According to ωB97M-V//ωB97X-D3(BJ), the gas-phase dissociative electron attachment e⁻ + n-C3F7I → CF3CF2CFI⁻ + F (parent molecule: heptafluoro-1-iodopropane) (remark: not checked against measurements) has a thermodynamic threshold (T = 0 K) of 2.48 eV. At the B2GP-PLYP-D3(BJ)//ωB97X-D3(BJ) level, the reaction PtCl₂(CO)₂(g) + e⁻ → PtCl(CO)₂(g) + Cl⁻(g) (remark: not checked against measurements) shows a thermodynamic threshold (T = 0 K) of -0.16 eV. At the ωB97M-V//ωB97X-D3(BJ) level, the gas-phase dissociative ionization e⁻ + BMe(NMe2) → B(NMe2) + CH3⁺ + 2 e⁻ (remark: not checked against measurements) shows a thermodynamic threshold (T = 0 K) of 12.55 eV. According to B2GP-PLYP-D3(BJ)//ωB97X-D3(BJ), the gas-phase dissociative ionization e⁻ + BCl(OH2) → B(OH2)⁺ + Cl + 2 e⁻ (remark: not checked against measurements) has a thermodynamic threshold (T = 0 K) of 11.34 eV.